Calculated properties

Q: What does vdW-DF3-opt2 give for a 2D slab of Nb7 S12 (space group No. 12) (2 layers)?
A: The vacuum work function is 6.20 eV.

Task: estimate the DFT-r2SCAN result for Ca1 Si2 Zn2 (100) (space group No. 139) (8.3 Å film).
Answer: vacuum work function 3.68 eV

Q: What does DFT-r2SCAN give for As1 Bi2 La4 N2 (010) (space group No. 12) (6.2 Å film)?
A: The vacuum work function is 2.66 eV.

Task: estimate the DFT-HSE06 result for Ga2 In2 Ir1 Sr1 (001) (space group No. 51) (14.5 Å film).
Answer: vacuum work function 3.09 eV

Q: What does DFT-HSE06 give for Au4 In1 Pd1 (100) (space group No. 12) (13.0 Å film)?
A: The vacuum work function is 4.71 eV.

Task: estimate the mBEEF result for Pd8 Pt1 Zn2 (100) (space group No. 12) (13.4 Å film).
Answer: vacuum work function 4.60 eV

Q: What does DFT-HSE06 give for Fe1 Ni1 Zn2 (110) (space group No. 123) (7.4 Å film) (remark: doubtful)?
A: The vacuum work function is 4.29 eV.

Q: What does DFT-r2SCAN give for the (100) surface of In2Te (space group Cmcm) (4.3 Å film)?
A: The vacuum work function is 4.49 eV.

Task: estimate the DFT-HSE06 result for Al2 La1 Ni1 Rh1 (100) (space group No. 129) (4.3 Å film).
Answer: vacuum work function 2.56 eV

Q: What does r²SCAN+D3(BJ)-ATM give for the (110) surface of AgZn4 (space group I4/m) (8.7 Å film)?
A: The vacuum work function is 4.23 eV.

Task: estimate the AM05 result for Al5 Cu3 (100) (space group No. 12) (4.6 Å film).
Answer: vacuum work function 4.09 eV

Task: estimate the DFT-r2SCAN result for Au5 In4 Ni1 (010) (space group No. 12) (8.0 Å film).
Answer: vacuum work function 4.35 eV

Q: What does HSE12s give for Al8 Ir2 Rh1 (001) (space group No. 71) (11.4 Å film)?
A: The vacuum work function is 4.73 eV.

Q: What does DFT-PBEsol give for Rh1 Sn1 Sr1 (100) (space group No. 129) (13.4 Å film)?
A: The vacuum work function is 3.18 eV.

Q: What does vdW-DF-C09 give for the (100) surface of TiMnO4 (space group I-4m2) (5.6 Å film)?
A: The vacuum work function is 5.59 eV.

Q: What does HSEsol give for the (110) surface of WCu4Al3 (space group P4/mmm) (3.9 Å film)?
A: The vacuum work function is 4.42 eV.

Q: What does DFT-PBEsol give for a thin film exposing the (110) face of Hf1 Nb1 Sn1 Ti1 (about 12 Å thick, with Pb for the outermost Sn)?
A: The vacuum work function is 4.41 eV.

Q: What does HISS give for a thin film exposing the (100) face of Mo2 V5 (about 9 Å thick ({332} on the underlying cubic axes), with Cr for the outermost V)?
A: The vacuum work function is 4.25 eV.

Task: estimate the HISS result for Au1 Nb8 (110) (space group No. 139) (6.8 Å film).
Answer: vacuum work function 4.54 eV

Q: What does DFT-r2SCAN give for the (110) surface of Ti3Ru (space group Fm-3m) (6.6 Å film)?
A: The vacuum work function is 4.23 eV.

Task: estimate the DFT-r2SCAN result for the (110) surface of Hf5MnFe4 (space group P4/mmm) (4.4 Å film).
Answer: vacuum work function 3.95 eV

Task: estimate the DFT-r2SCAN result for Hf1 Po1 (11-20) (space group No. 194) (9.3 Å film).
Answer: vacuum work function 3.65 eV

Q: What does MGGAC give for triiron aluminide (10-10) (space group No. 194) (8.8 Å film)?
A: The vacuum work function is 4.54 eV.

Task: estimate the MVS result for Co1 Ga1 Ru1 V1 (110) (space group No. 99) (8.4 Å film) (remark: doubtful).
Answer: vacuum work function 4.78 eV